Relaxed structures from a DFT study of interstitial Pd in InAl7N8 (Cm)

They can include metastable forms and reference structures, such as a clean host or a free molecule. Learned potentials proposed many of the starting structures, and made any amorphous part.

A periodic cell (Al28In4N32Pd, charge +2, net moment 2 μB), relaxed in HSE06:
65
Lattice="-5.0701 6.3149 5.4776 5.0701 6.3149 -5.4776 -5.1002 6.3149 -5.4806" pbc="T T T"
Al -0.13 11.147 -8.087
N -0.713 9.471 -7.422
Al -2.622 9.472 -7.261
Al -2.534 12.675 -7.263
Al -2.569 15.786 -7.309
N -0.618 12.689 -7.233
N 1.928 6.352 -5.452
In 0.02 9.471 -5.45
N 2.115 9.471 -5.454
In -5.063 12.651 -5.465
N -2.965 6.297 -5.443
Al 0.009 6.343 -5.415
Al -5.11 9.471 -5.412
N -3.16 9.471 -5.427
N -2.965 12.645 -5.443
Al 0.009 12.599 -5.415
N -2.673 15.786 -5.418
N -0.666 7.788 -4.465
Al -2.54 7.889 -4.533
Al 2.555 7.91 -4.506
N -5.744 7.982 -4.469
N -5.744 10.96 -4.469
Al -2.54 11.054 -4.533
N -0.666 11.154 -4.465
Al -2.342 14.125 -4.515
N -5.851 14.276 -4.419
N -5.851 17.296 -4.419
Pd -4.262 15.786 -4.029
N -3.177 4.716 -2.721
Al -5.105 7.906 -2.736
N -3.21 7.872 -2.74
Al -0.027 7.879 -2.72
N 1.892 7.895 -2.697
Al -5.105 11.037 -2.736
N -3.21 11.071 -2.74
Al -0.027 11.063 -2.72
N -3.177 14.227 -2.722
Al 0.017 4.762 -2.645
N 1.917 4.77 -2.636
Al -5.2 14.111 -2.61
N -5.734 9.471 -1.977
Al -2.635 9.471 -1.979
N -0.712 6.327 -1.926
N -0.706 9.471 -1.891
N -0.712 12.615 -1.926
Al -2.459 3.156 -1.773
N -0.56 3.156 -1.787
Al -2.589 6.33 -1.813
Al -7.604 12.582 -1.786
N -5.688 12.568 -1.755
Al -2.589 12.613 -1.813
Al -0.967 9.471 -0.081
N -3.143 6.275 0.025
In -5.108 9.471 -0.006
N -2.882 9.471 -0.006
In -10.133 12.606 0.012
Al -2.516 4.718 0.972
Al -2.671 7.805 1.03
Al -7.412 11.132 0.963
Al -2.671 11.137 1.029
N -5.56 7.755 1.062
N -5.56 11.188 1.062
N -3.178 4.732 2.781
Al -5.053 7.866 2.833
N -3.153 7.858 2.843

A periodic cell (Al28In4N32Pd, charge +1, net moment 1 μB), relaxed in HSE06:
65
Lattice="-5.0701 6.3149 5.4776 5.0701 6.3149 -5.4776 -5.1002 6.3149 -5.4806" pbc="T T T"
Al -0.117 11.057 -8.122
N -0.744 9.467 -7.386
Al -2.627 9.465 -7.251
N -0.616 12.648 -7.255
Al -2.533 12.662 -7.261
N -2.955 6.292 -5.456
Al 0.002 6.368 -5.461
N 1.908 6.356 -5.455
N 2.103 9.466 -5.465
In -5.081 12.683 -5.462
Al -5.134 9.466 -5.421
N -3.186 9.469 -5.419
In 0.004 9.464 -5.449
Al -0.016 12.58 -5.425
N -2.978 12.654 -5.44
In -5.076 18.866 -5.44
Pd -4.251 16.061 -4.572
N -0.681 7.781 -4.465
Al -2.552 7.887 -4.541
Al 2.541 7.902 -4.519
N -5.756 7.962 -4.49
N -5.758 10.967 -4.491
Al -2.555 11.058 -4.536
N -0.682 11.143 -4.458
Al -2.377 14.138 -4.472
N -5.899 14.303 -4.441
N -5.989 17.29 -4.375
N -3.23 7.848 -2.758
Al -5.117 7.875 -2.756
Al -5.112 11.073 -2.758
N -3.224 11.086 -2.751
N -3.174 4.711 -2.737
Al -0.05 7.878 -2.719
N 1.885 7.893 -2.698
Al -0.044 11.048 -2.712
Al -5.126 14.233 -2.71
N -3.171 14.207 -2.705
Al -0.004 4.759 -2.63
N 1.876 4.763 -2.601
N -5.691 9.474 -2.032
Al -2.709 9.466 -2.01
N -0.733 6.328 -1.924
Al -7.591 9.462 -1.853
N -0.781 9.463 -1.917
N -0.713 12.592 -1.902
Al -2.502 3.141 -1.811
N -0.591 3.149 -1.794
Al -2.613 6.311 -1.819
Al -7.586 12.6 -1.805
N -5.674 12.634 -1.813
Al -2.599 12.624 -1.808
Al -1.104 9.465 -0.101
N -3.167 6.263 0.02
N -7.547 9.436 0.029
In -5.181 9.438 -0.016
N -2.967 9.457 -0.024
Al -2.53 4.712 0.96
Al -2.711 7.791 1.034
Al -7.351 11.149 0.974
Al -2.77 11.135 1.046
N -5.567 7.715 1.08
N -5.504 11.207 1.051
N -3.178 4.724 2.782
Al -5.074 7.849 2.846
N -3.181 7.86 2.848

A periodic cell (Al28In4N32Pd), relaxed in HSE06 with forces of up to 0.11 eV/Å left:
65
Lattice="-5.0701 6.3149 5.4776 5.0701 6.3149 -5.4776 -5.1002 6.3149 -5.4806" pbc="T T T"
Al -0.057 11.024 -8.135
N -0.752 9.443 -7.427
Al -2.636 9.482 -7.337
Al -2.552 12.639 -7.35
N -0.643 12.633 -7.31
Al -2.647 15.79 -7.342
N -2.973 6.337 -5.457
In -0.002 9.363 -5.489
N 2.103 9.44 -5.477
N -3.225 9.546 -5.518
In -5.084 12.637 -5.484
N -2.982 12.647 -5.519
Al -0.041 12.645 -5.471
N -3.219 15.748 -5.517
N 2.601 6.321 -5.446
Al -1.105 6.368 -5.168
Al -2.521 11.07 -4.604
N -0.648 11.136 -4.552
Al -2.523 14.225 -4.603
Al 2.656 7.921 -4.518
N -5.784 10.948 -4.524
N -5.771 14.317 -4.501
N -5.602 8.062 -4.447
Al -2.826 8.068 -4.439
N -5.595 17.207 -4.435
N -0.958 7.951 -4.318
N 1.881 4.758 -2.759
N 1.871 7.885 -2.766
Al -5.142 11.027 -2.787
N -3.14 11.043 -2.806
Al -0.013 11.034 -2.808
Al -5.122 14.214 -2.756
N -3.149 14.254 -2.801
Al -0.055 4.76 -2.716
Al -5.135 7.925 -2.664
Al -0.06 7.903 -2.709
N -3.251 4.719 -2.62
N -3.258 7.939 -2.617
N -0.541 12.649 -2.083
N -0.726 6.33 -1.951
N -5.838 9.494 -1.961
N -5.884 12.627 -2.022
Al -2.39 12.679 -1.997
Al -7.741 12.634 -1.947
Al -2.508 3.148 -1.832
N -0.598 3.154 -1.829
Al -2.621 6.328 -1.809
Al -2.508 9.512 -1.826
N -0.596 9.503 -1.815
Pd -4.297 12.327 -0.724
Al -0.035 3.201 -0.011
N -3.165 6.322 0.024
Al -0.03 9.439 0.005
N -2.956 9.504 0.008
In -5.074 9.62 -0.022
In -0.117 12.632 -0.036
Al -2.555 4.732 0.915
N -5.718 7.845 0.924
Al -2.543 7.906 0.921
Al -7.88 10.922 1.031
Al -2.403 11.03 0.967
N -6.02 11.063 1.153
N -3.206 4.717 2.707
Al -5.07 7.941 2.663
N -3.194 7.926 2.71

A periodic cell (Al28In4N32Pd, charge +4), relaxed in DD-RSH-CAM with forces of up to 0.19 eV/Å left:
65
Lattice="-5.0701 6.3149 5.4776 5.0701 6.3149 -5.4776 -5.1002 6.3149 -5.4806" pbc="T T T"
Al -0.16 11.246 -8.053
N -0.634 9.471 -7.517
Al -2.628 9.471 -7.29
Al -2.544 12.694 -7.258
Al -2.65 15.786 -7.282
N -0.628 12.738 -7.208
N -3.129 9.471 -5.453
In 0.037 9.471 -5.459
N 2.124 9.471 -5.453
In -5.053 12.621 -5.487
N -2.967 6.298 -5.447
Al 0.011 6.314 -5.397
N 1.954 6.331 -5.446
Al -5.095 9.471 -5.412
N -2.967 12.645 -5.446
N -2.919 15.786 -5.293
N -0.659 7.782 -4.496
Al -2.532 7.887 -4.548
Al 2.559 7.915 -4.494
N -5.742 7.985 -4.459
N -5.741 10.956 -4.46
Al -2.532 11.055 -4.548
N -0.659 11.16 -4.496
Al -2.363 14.122 -4.525
N -5.716 14.34 -4.426
N -5.717 17.233 -4.425
Pd -4.36 15.788 -3.784
N -3.23 4.645 -2.769
N -3.232 14.297 -2.77
Al 0.028 4.754 -2.664
N 1.95 4.774 -2.656
Al -5.126 7.94 -2.723
N -3.223 7.881 -2.747
Al -0.033 7.868 -2.75
N 1.875 7.894 -2.69
Al -5.127 11.003 -2.724
N -3.224 11.062 -2.747
Al -0.033 11.075 -2.749
Al -5.23 14.011 -2.575
Al -2.611 9.472 -2
N -0.729 6.312 -1.947
N -5.81 9.471 -1.92
N -0.693 9.471 -1.933
N -0.731 12.63 -1.946
N -0.54 3.157 -1.789
Al -2.592 6.368 -1.805
Al -7.615 12.563 -1.78
Al -2.593 12.574 -1.804
Al -2.417 3.156 -1.74
N -5.699 12.52 -1.731
Al -0.91 9.472 -0.144
N -3.116 6.297 0.031
In -5.048 9.471 0
N -2.821 9.47 -0.007
In -10.123 12.636 -0.01
Al -5.058 6.313 0.081
Al -2.511 4.713 0.984
Al -2.629 7.828 1.026
Al -7.434 11.136 0.952
Al -2.63 11.114 1.025
N -5.591 7.781 1.057
N -5.591 11.161 1.057
N -3.195 4.733 2.787
Al -5.043 7.873 2.815
N -3.121 7.854 2.822

A periodic cell (Al28In4N32Pd, charge +3, net moment 1 μB), relaxed in DD-RSH-CAM with forces of up to 0.10 eV/Å left:
65
Lattice="-5.0701 6.3149 5.4776 5.0701 6.3149 -5.4776 -5.1002 6.3149 -5.4806" pbc="T T T"
Al -0.141 11.24 -8.102
N -0.622 9.471 -7.542
Al -2.613 9.471 -7.305
Al -2.544 12.685 -7.256
Al -2.636 15.785 -7.274
N -0.628 12.723 -7.219
In -5.062 6.322 -5.484
N -3.127 9.471 -5.461
In 0.03 9.472 -5.484
N 2.119 9.473 -5.453
In -5.061 12.627 -5.488
N -2.966 6.3 -5.444
Al 0.007 6.328 -5.407
N 1.932 6.348 -5.447
Al -5.097 9.473 -5.418
N -2.967 12.641 -5.44
N -2.874 15.782 -5.3
N -0.661 7.793 -4.489
Al -2.534 7.891 -4.544
Al 2.555 7.917 -4.496
N -5.742 7.998 -4.46
N -5.739 10.952 -4.461
Al -2.533 11.05 -4.541
N -0.659 11.151 -4.49
Al -2.363 14.107 -4.492
N -5.781 14.296 -4.439
N -5.82 17.308 -4.436
Pd -4.322 15.79 -3.843
N -3.193 4.7 -2.737
Al 0.02 4.758 -2.66
Al -5.124 7.936 -2.724
N -3.22 7.881 -2.743
Al -0.033 7.876 -2.738
N 1.879 7.896 -2.686
Al -5.121 11.007 -2.723
N -3.218 11.054 -2.741
Al -0.029 11.064 -2.738
N -3.179 14.214 -2.713
N 1.931 4.774 -2.649
Al -5.186 14.018 -2.614
Al -2.613 9.468 -1.983
N -0.721 6.32 -1.948
N -5.8 9.472 -1.922
N -0.694 9.471 -1.901
N -0.712 12.617 -1.945
Al -2.434 3.146 -1.753
N -0.548 3.154 -1.792
Al -2.591 6.344 -1.812
Al -7.612 12.573 -1.782
Al -2.583 12.589 -1.804
N -5.698 12.535 -1.744
Al -0.931 9.488 -0.097
N -3.129 6.284 0.029
In -5.057 9.469 0.008
N -2.847 9.472 -0.002
Al -5.06 6.301 0.072
Al -2.512 4.711 0.981
Al -2.626 7.811 1.021
Al -7.43 11.145 0.971
Al -2.643 11.142 1.024
N -5.588 7.769 1.056
N -5.587 11.172 1.054
N -3.188 4.73 2.79
Al -5.046 7.866 2.817
N -3.132 7.854 2.821

A periodic cell (Al28In4N32Pd, charge +2, net moment 2 μB), relaxed in DD-RSH-CAM with forces of up to 0.11 eV/Å left:
65
Lattice="-5.0701 6.3149 5.4776 5.0701 6.3149 -5.4776 -5.1002 6.3149 -5.4806" pbc="T T T"
Al -0.136 11.15 -8.091
N -0.709 9.471 -7.43
Al -2.621 9.472 -7.265
Al -2.535 12.676 -7.261
Al -2.566 15.786 -7.303
N -0.619 12.689 -7.235
N 1.928 6.354 -5.451
In 0.018 9.471 -5.452
N 2.116 9.472 -5.456
In -5.066 12.651 -5.466
N -2.964 6.297 -5.443
Al 0.009 6.342 -5.413
Al -5.11 9.471 -5.411
N -3.157 9.471 -5.428
N -2.964 12.645 -5.442
N -2.675 15.786 -5.41
N -0.664 7.787 -4.464
Al -2.537 7.887 -4.534
Al 2.557 7.914 -4.505
N -5.743 7.985 -4.467
N -5.743 10.958 -4.468
Al -2.537 11.055 -4.534
N -0.665 11.155 -4.464
Al -2.341 14.125 -4.518
N -5.85 14.282 -4.423
N -5.849 17.291 -4.423
Pd -4.262 15.786 -4.006
N -3.18 4.714 -2.725
Al -5.105 7.908 -2.736
N -3.21 7.873 -2.741
Al -0.028 7.879 -2.719
N 1.893 7.897 -2.695
Al -5.105 11.034 -2.736
N -3.21 11.069 -2.74
Al -0.029 11.063 -2.719
N -3.18 14.228 -2.725
Al 0.018 4.764 -2.649
N 1.918 4.771 -2.638
Al -5.206 14.107 -2.614
N -5.733 9.471 -1.977
Al -2.634 9.471 -1.978
N -0.712 6.326 -1.929
N -0.709 9.471 -1.886
N -0.712 12.616 -1.929
Al -2.456 3.156 -1.772
N -0.559 3.156 -1.789
Al -2.589 6.329 -1.814
Al -7.605 12.581 -1.784
N -5.689 12.568 -1.757
Al -2.589 12.613 -1.814
Al -0.975 9.471 -0.077
N -3.142 6.274 0.026
In -5.114 9.471 -0.003
N -2.879 9.471 -0.004
In -10.136 12.607 0.011
Al -5.061 6.285 0.064
Al -2.514 4.715 0.973
Al -2.666 7.803 1.029
Al -7.411 11.133 0.96
Al -2.666 11.139 1.029
N -5.563 7.752 1.062
N -5.563 11.191 1.061
N -3.177 4.731 2.783
Al -5.052 7.864 2.829
N -3.152 7.857 2.841

A periodic cell (Al28In4N32Pd, charge +1, net moment 1 μB), relaxed in DD-RSH-CAM with forces of up to 0.12 eV/Å left:
65
Lattice="-5.0701 6.3149 5.4776 5.0701 6.3149 -5.4776 -5.1002 6.3149 -5.4806" pbc="T T T"
Al -0.123 11.059 -8.126
N -0.744 9.468 -7.394
Al -2.628 9.465 -7.255
N -0.616 12.647 -7.256
Al -2.533 12.662 -7.26
N -2.958 6.288 -5.454
Al 0.003 6.368 -5.456
N 1.907 6.359 -5.455
In 0.001 9.464 -5.452
N 2.102 9.467 -5.467
In -5.085 12.682 -5.462
Al -5.135 9.467 -5.421
N -3.184 9.467 -5.42
Al -0.016 12.579 -5.422
N -2.977 12.652 -5.439
In -5.084 18.874 -5.443
Pd -4.25 16.062 -4.571
N -0.681 7.781 -4.462
Al -2.551 7.883 -4.54
Al 2.541 7.906 -4.518
N -5.757 7.968 -4.486
N -5.758 10.965 -4.488
Al -2.553 11.058 -4.535
N -0.682 11.143 -4.456
Al -2.371 14.136 -4.476
N -5.901 14.304 -4.441
N -5.988 17.291 -4.38
Al -5.114 7.878 -2.755
N -3.228 7.85 -2.757
Al -5.11 11.069 -2.758
N -3.223 11.083 -2.751
N -3.177 4.711 -2.742
Al -0.052 7.879 -2.717
N 1.886 7.894 -2.697
Al -0.046 11.049 -2.711
Al -5.132 14.23 -2.711
N -3.174 14.208 -2.711
Al -0.003 4.761 -2.634
N 1.876 4.764 -2.604
N -5.688 9.474 -2.033
Al -2.704 9.466 -2.005
N -0.733 6.327 -1.927
N -0.778 9.464 -1.902
N -0.716 12.594 -1.907
Al -2.503 3.141 -1.813
N -0.591 3.149 -1.796
Al -2.613 6.309 -1.821
Al -7.584 9.461 -1.849
Al -7.586 12.598 -1.802
N -5.674 12.633 -1.812
Al -2.601 12.625 -1.812
Al -1.11 9.464 -0.088
N -3.167 6.26 0.02
N -7.538 9.435 0.031
In -5.185 9.438 -0.014
N -2.964 9.457 -0.019
Al -2.528 4.709 0.96
Al -2.708 7.786 1.035
Al -7.349 11.146 0.971
Al -2.764 11.14 1.046
N -5.568 7.711 1.079
N -5.507 11.21 1.052
N -3.177 4.722 2.783
Al -5.074 7.848 2.841
N -3.183 7.857 2.848

A periodic cell (Al28In4N32Pd), relaxed in DD-RSH-CAM with forces of up to 0.11 eV/Å left:
65
Lattice="-5.0701 6.3149 5.4776 5.0701 6.3149 -5.4776 -5.1002 6.3149 -5.4806" pbc="T T T"
Al -0.056 11.023 -8.14
N -0.753 9.445 -7.43
Al -2.637 9.481 -7.337
Al -2.551 12.638 -7.347
N -0.641 12.634 -7.312
Al -2.646 15.79 -7.342
N -2.967 6.335 -5.458
In -0.007 9.368 -5.489
N 2.102 9.439 -5.477
N -3.222 9.543 -5.514
In -5.088 12.638 -5.486
N -2.983 12.646 -5.517
Al -0.042 12.645 -5.469
N -3.216 15.748 -5.513
N 2.603 6.319 -5.441
Al -1.103 6.364 -5.175
Al -2.522 11.072 -4.601
Al -2.524 14.221 -4.599
Al 2.656 7.92 -4.518
N -5.784 10.946 -4.524
N -0.65 11.139 -4.547
N -5.772 14.321 -4.503
N -5.605 8.065 -4.446
Al -2.814 8.065 -4.439
N -5.597 17.205 -4.436
N -0.951 7.941 -4.323
N 1.881 4.757 -2.758
N 1.872 7.885 -2.764
Al -5.144 11.028 -2.789
N -3.141 11.042 -2.804
Al -0.013 11.037 -2.805
Al -5.127 14.216 -2.76
N -3.151 14.25 -2.798
Al -0.058 4.76 -2.716
Al -5.133 7.928 -2.668
Al -0.062 7.901 -2.71
N -3.251 4.717 -2.623
N -3.257 7.94 -2.621
N -0.546 12.648 -2.08
N -0.728 6.33 -1.954
N -5.837 9.496 -1.962
Al -7.737 12.634 -1.95
N -5.885 12.628 -2.029
Al -2.393 12.676 -1.989
Al -2.509 3.146 -1.83
N -0.598 3.153 -1.828
Al -2.622 6.328 -1.811
Al -2.508 9.512 -1.825
N -0.597 9.502 -1.816
Pd -4.3 12.347 -0.728
Al -0.033 3.2 -0.009
N -3.164 6.322 0.023
Al -0.028 9.441 0.006
N -2.958 9.508 0.007
In -5.079 9.613 -0.02
In -0.123 12.633 -0.032
Al -2.553 4.73 0.915
N -5.72 7.84 0.929
Al -2.542 7.91 0.919
Al -7.87 10.922 1.032
Al -2.402 11.031 0.967
N -6.014 11.068 1.149
N -3.206 4.718 2.707
Al -5.071 7.936 2.667
N -3.196 7.926 2.709

A periodic cell (Al28In4N32Pd), relaxed in HSE06 with forces of up to 0.12 eV/Å left:
65
Lattice="-5.0701 6.3149 5.4776 5.0701 6.3149 -5.4776 -5.1002 6.3149 -5.4806" pbc="T T T"
Al -0.07 11.027 -8.195
N -0.74 9.457 -7.43
Al -2.635 9.459 -7.287
Al -2.524 12.639 -7.311
N -0.613 12.634 -7.309
Pd -4.312 16.09 -6.203
Al -0.045 6.348 -5.475
N -3.18 9.465 -5.455
In 0.002 9.465 -5.482
N 2.103 9.455 -5.517
Al -0.051 12.586 -5.491
In -5.088 12.74 -5.491
N -2.982 12.662 -5.479
N -5.733 7.942 -4.555
Al -2.558 7.881 -4.559
Al 2.562 7.877 -4.601
N -5.733 10.967 -4.553
Al -2.57 11.055 -4.564
N -0.686 7.785 -4.5
N -0.699 11.154 -4.522
Al -2.429 14.181 -4.52
N -6.044 14.151 -4.32
N -6.035 17.354 -4.326
N -3.204 4.714 -2.761
Al -5.085 7.847 -2.816
N 1.936 7.849 -2.8
N -3.209 7.861 -2.769
Al -0.037 7.889 -2.755
Al -5.098 11.068 -2.81
N -3.221 11.069 -2.772
Al -0.057 11.075 -2.785
N -3.214 14.218 -2.768
Al -0.042 4.763 -2.656
Al -5.145 14.2 -2.71
N 1.834 4.753 -2.618
N -5.625 9.453 -2.084
Al -7.474 9.423 -1.999
N -0.799 9.475 -2.02
N -0.753 12.608 -1.96
Al -2.537 3.149 -1.871
Al -2.621 6.305 -1.858
N -0.737 6.344 -1.948
Al -2.655 9.468 -1.945
Al -2.632 12.627 -1.863
N -0.628 3.154 -1.831
Al -7.594 12.59 -1.828
N -5.682 12.599 -1.817
Al -0.025 3.142 0.009
N -3.21 6.241 -0.039
N -7.554 9.466 0.03
In -5.202 9.471 -0.037
N -2.957 9.45 0.023
In 0.01 12.482 -0.02
N -8.041 12.598 0.006
N -3.204 12.669 -0.038
Al -1.089 9.419 0.312
Al -2.506 4.717 0.876
N -5.587 7.725 1.032
Al -2.811 7.719 1.041
Al -7.488 11.072 0.965
N -5.58 11.21 1.044
Al -2.795 11.18 1.033
N -3.125 4.744 2.674
Al -5.12 7.863 2.815
N -3.243 7.849 2.863

A periodic cell (Al28In4N32Pd), relaxed in DD-RSH-CAM with forces of up to 0.11 eV/Å left:
65
Lattice="-5.0701 6.3149 5.4776 5.0701 6.3149 -5.4776 -5.1002 6.3149 -5.4806" pbc="T T T"
Al -0.073 11.027 -8.196
N -0.743 9.458 -7.433
Al -2.637 9.459 -7.289
Al -2.524 12.641 -7.309
N -0.613 12.634 -7.308
Pd -4.315 16.07 -6.207
Al -0.044 6.346 -5.474
N 1.869 6.354 -5.512
N -3.179 9.465 -5.456
In -0.002 9.465 -5.484
N 2.103 9.456 -5.516
Al -0.049 12.587 -5.488
N -2.983 12.663 -5.478
N -5.735 7.947 -4.55
Al -2.557 7.878 -4.56
Al 2.561 7.881 -4.598
Al -2.568 11.058 -4.565
N -0.686 7.781 -4.502
N -5.735 10.964 -4.549
N -0.698 11.156 -4.522
Al -2.429 14.182 -4.52
N -6.036 14.162 -4.324
N -6.03 17.35 -4.33
N -3.204 4.715 -2.759
Al -5.086 7.852 -2.812
N -3.211 7.862 -2.77
Al -0.042 7.887 -2.759
N 1.934 7.852 -2.797
Al -5.098 11.064 -2.807
N -3.221 11.068 -2.772
Al -0.059 11.074 -2.787
N -3.213 14.217 -2.765
Al -0.041 4.764 -2.661
Al -5.147 14.202 -2.712
N 1.834 4.755 -2.621
N -5.631 9.454 -2.082
N -0.739 6.343 -1.951
Al -7.478 9.426 -1.99
N -0.8 9.475 -2.027
N -0.752 12.606 -1.961
Al -2.535 3.149 -1.868
Al -2.622 6.306 -1.858
Al -2.651 9.468 -1.949
Al -2.631 12.626 -1.863
N -0.626 3.153 -1.832
Al -7.594 12.59 -1.826
N -5.682 12.6 -1.818
Al -0.027 3.143 0.011
N -3.208 6.244 -0.035
In 0.008 6.419 -0.011
N -7.552 9.467 0.035
In -5.208 9.469 -0.034
N -2.951 9.452 0.021
In 0.006 12.489 -0.019
N -8.043 12.594 0.006
Al -1.087 9.423 0.305
Al -2.507 4.715 0.879
N -5.59 7.722 1.033
Al -2.799 7.723 1.04
Al -7.487 11.071 0.965
N -5.582 11.212 1.043
Al -2.785 11.18 1.034
N -3.126 4.744 2.675
Al -5.118 7.859 2.811
N -3.242 7.848 2.858

A periodic cell (Al28In4N32Pd, charge +1, atomic moments summing to 0.8 μB), relaxed in r2SCAN with forces of up to 0.26 eV/Å left:
65
Lattice="-5.0701 6.3149 5.4776 5.0701 6.3149 -5.4776 -5.1002 6.3149 -5.4806" pbc="T T T"
Al -0.021 11.03 -8.108
N -0.747 9.459 -7.406
Al -2.625 9.47 -7.296
Al -2.514 12.646 -7.291
N -0.604 12.64 -7.269
Al -2.612 15.798 -7.284
N 2.609 6.351 -5.455
In 4.966 6.352 -5.495
In 0.008 9.411 -5.458
N -3.18 9.52 -5.458
In -5.079 12.636 -5.451
N -2.973 12.638 -5.467
Al -5.082 15.733 -5.463
N -3.177 15.752 -5.453
N 2.116 9.449 -5.436
Al -5.099 9.523 -5.426
Al -0.046 12.638 -5.419
Pd 0.836 6.045 -4.58
Al 2.705 7.959 -4.469
N -5.768 10.955 -4.455
Al -2.546 11.074 -4.521
N -0.676 11.138 -4.49
Al -2.544 14.204 -4.521
N -5.766 14.324 -4.462
N -0.822 7.798 -4.433
Al -2.729 7.987 -4.447
N -5.586 8.079 -4.394
N -5.52 17.206 -4.425
Al -0.03 11.026 -2.758
N 1.918 4.755 -2.726
Al -0.035 7.868 -2.71
N 1.918 7.898 -2.698
Al -5.128 11.056 -2.71
N -3.195 11.06 -2.701
Al -5.134 14.221 -2.717
N -3.202 14.213 -2.702
N -3.213 4.708 -2.602
Al -0.092 4.732 -2.642
Al -5.088 7.937 -2.632
N -3.197 7.927 -2.631
Al -7.797 12.634 -2.01
N -0.617 12.627 -2.041
N -0.73 6.322 -1.912
N -5.798 9.509 -1.905
N -5.873 12.639 -1.926
Al -2.515 12.64 -1.858
Al -2.515 3.127 -1.782
N -0.598 3.14 -1.775
Al -2.611 6.321 -1.775
Al -2.498 9.502 -1.806
N -0.586 9.466 -1.811
Al -6.196 12.635 -0.108
N -2.927 9.488 0.022
In -5.053 9.567 0.041
N -8.065 12.644 -0.031
N -3.169 6.318 0.058
Al -2.539 4.731 0.945
Al -2.535 7.896 0.941
N -5.741 7.827 0.988
Al -7.856 10.977 1.045
Al -2.271 10.954 0.976
N -5.98 11.129 1.115
N -3.214 4.7 2.727
Al -5.104 7.914 2.722
N -3.219 7.938 2.721
